Computed values

cubic MgRh<sub>2</sub>Al in Fm-3m / PBEsol / resistivity of a square wire of width 8 nm at room temperature 15.8 micro-ohm cm
hexagonal CaMg<sub>2</sub> in P6<sub>3</sub>/mmc / PBEsol / resistivity of a square wire of width 8 nm at room temperature 22.6 micro-ohm cm
AcB6 in Pm-3m / PBEsol / resistivity of a square wire of width 8 nm at room temperature 26.9 micro-ohm cm
cubic Ba<sub>3</sub>Ir<sub>4</sub>Pb<sub>4</sub> in I-43m / PBEsol / resistivity of a square wire of width 8 nm at room temperature 140.7 micro-ohm cm